Calculations on MgGa2GeO6 (space group R3) (on the lattice of MgGa2SnO6) with WC yield a theoretical band gap of 2.0 eV.

With r2SCAN+rVV10, we obtain for trigonal VSnS3Te (space group P3m1) a ΔE_f of -0.6 eV per atom.